Formula & Space group & Method & Onset of direct absorption at 1 per μm [eV] & Calculated onset above band gap [eV] & Onset of direct absorption at 10 per μm [eV] & Direct absorption at 589 nm [per μm] & Efficiency of an ideal solar cell 0.5 μm thick by direct absorption [%] \\
\hline
Zn$_3$O$_9$S$_2$ & P2$_1$/m, No. 11 & r²SCAN shifted to the HSE06 gap & 6.73 & 1.10 & 7.64 & 0.00 & 0.0 \\
CaI$_2$ & P$\bar{3}$m1, No. 164 & r²SCAN+rVV10 shifted to the HSE06 gap & 5.21 & 0.65 & 5.31 & 0.00 & 0.0 \\
AuCs$_4$Br$_3$ & Cmmm, No. 65 & r²SCAN+rVV10 shifted to the HSE06 gap & 4.10 & 0.14 & 4.12 & 0.00 & 0.0 \\
KBiMgBr6 & P312 & r²SCAN+rVV10 shifted to the HSE06 gap & 4.31 & 0.02 & 4.41 & 0.00 & 0.0 \\
Co$_2$CuCaF$_8$ & Cmmm, No. 65 & r²SCAN+U shifted to the HSE06 gap & 3.74 & 0.43 & 4.82 & 0.00 & 0.5 \\
InYO$_3$ & R$\bar{3}$c, No. 167 & r²SCAN shifted to the HSE06 gap & 4.62 & 0.32 & 5.58 & 0.00 & 0.0 \\
KNaPdCl6 & P312 & r²SCAN+rVV10 shifted to the HSE06 gap & 2.94 & 0.14 & 3.13 & 0.00 & 5.3 \\
CaB3O3(OH)5·H2O & P-1 & r²SCAN+rVV10 shifted to the HSE06 gap & 7.99 & 0.41 & 9.03 & 0.00 & 0.0 \\
C$_6$H$_8$O$_6$U & P$\bar{1}$, No. 2 & r²SCAN+rVV10 shifted to the HSE06 gap & 4.72 & 0.04 & 4.97 & 0.00 & 0.0 \\
CaSbO2Cl & Cmcm & r²SCAN shifted to the HSE06 gap & 4.85 & 0.47 & 5.23 & 0.00 & 0.0 \\
Na$_2$K$_2$SeS & P4mm, No. 99 & r²SCAN+rVV10 shifted to the HSE06 gap & 3.30 & 0.04 & 4.21 & 0.00 & 2.1 \\
scheelite-type AgTcO4 & I41/a & r²SCAN shifted to the HSE06 gap & 2.93 & 0.18 & 3.17 & 0.00 & 5.0 \\
CsFeCr2O8 & P-3 & r²SCAN+U shifted to the HSE06 gap & 3.48 & 0.22 & 3.68 & 0.00 & 1.5 \\
MgLi$_2$I$_2$Br$_2$ & Cmmm, No. 65 & r²SCAN+rVV10 shifted to the HSE06 gap & 5.30 & 0.70 & 5.95 & 0.00 & 0.0 \\
C24H20Cl2O2 & P-1 & r²SCAN+rVV10 shifted to the HSE06 gap & 3.64 & 0.22 & 4.29 & 0.00 & 0.7 \\
C$_4$H$_{12}$GaNO & P2$_1$/c, No. 14 & r²SCAN+rVV10 shifted to the HSE06 gap & 6.22 & 0.22 & 7.19 & 0.00 & 0.0 \\
SrThBr6 & Pmma & r²SCAN+rVV10 shifted to the HSE06 gap & 4.13 & 0.33 & 4.31 & 0.00 & 0.0 \\
ScZnKCl$_6$ & P$\bar{3}$1c, No. 163 & r²SCAN+rVV10 shifted to the HSE06 gap & 5.34 & 0.02 & 5.70 & 0.00 & 0.0 \\
C$_7$H$_{12}$N$_4$O$_3$S & P2$_1$, No. 4 & r²SCAN+rVV10 shifted to the HSE06 gap & 4.39 & 0.17 & 4.60 & 0.00 & 0.0 \\
Al$_9$Si$_2$O$_{19}$B & Cm, No. 8 & r²SCAN shifted to the HSE06 gap & 7.48 & 0.68 & 8.42 & 0.00 & 0.0 \\
NbO$_2$F & Cc, No. 9 & r²SCAN shifted to the HSE06 gap & 4.11 & 0.31 & 4.38 & 0.00 & 0.0 \\
Ca2Sb2O5 & Pnma & r²SCAN shifted to the HSE06 gap & 3.03 & 0.34 & 3.10 & 0.00 & 3.8 \\
Cr$_2$CoRbO$_8$ & P$\bar{1}$, No. 2 & r²SCAN+U shifted to the HSE06 gap & 3.23 & 0.19 & 3.52 & 0.00 & 2.3 \\
Ba7Sr5Mo4N16 & P21 & r²SCAN shifted to the HSE06 gap & 3.16 & 0.09 & 3.49 & 0.00 & 3.0 \\
TaO$_5$P & Cc, No. 9 & r²SCAN shifted to the HSE06 gap & 5.63 & 0.32 & 5.78 & 0.00 & 0.0 \\
C$_3$H$_3$F$_3$NNaO$_3$S & Pnma, No. 62 & r²SCAN+rVV10 shifted to the HSE06 gap & 7.99 & 0.23 & 9.11 & 0.00 & 0.0 \\
C14H17NO2 & P21 & r²SCAN+rVV10 shifted to the HSE06 gap & 5.59 & 0.05 & 5.66 & 0.00 & 0.0 \\
K$_2$Co(SeO$_4$)$_2$·2H$_2$O & P$\bar{1}$, No. 2 & r²SCAN+U shifted to the HSE06 gap & 5.31 & 0.69 & 5.85 & 0.00 & 0.0 \\
AlMg$_{30}$CuO$_{32}$ & P4/mmm, No. 123 & r²SCAN shifted to the HSE06 gap & 5.88 & 2.45 & 7.40 & 0.00 & 0.0 \\
Mg$_2$Tl$_3$F$_7$ & I4/mmm, No. 139 & r²SCAN shifted to the HSE06 gap & 4.64 & 0.02 & 4.97 & 0.00 & 0.0 \\
AlAgBa$_2$S$_4$ & P2$_1$/c, No. 14 & r²SCAN+rVV10 shifted to the HSE06 gap & 3.59 & 0.57 & 4.12 & 0.00 & 0.9 \\
BiZrTaO6 & P-31c & r²SCAN shifted to the HSE06 gap & 4.10 & 0.59 & 4.66 & 0.00 & 0.0 \\